wurtzite AlN in P63mc, Sc on Al's site next to interstitial N, charge 0, spin 1/2, about Cs symmetry, nucleus: Al with 4 N at 1.87 to 1.90 Å, 4.49 Å from the atom with the most spin, mean of 2 alike
functional: DD-PBE0 on HSE06 geometries
quadrupole coupling eQVzz/h of ²⁷Al: 2.14 MHz
net spin on the atom (in its Voronoi cell): 0.005 electrons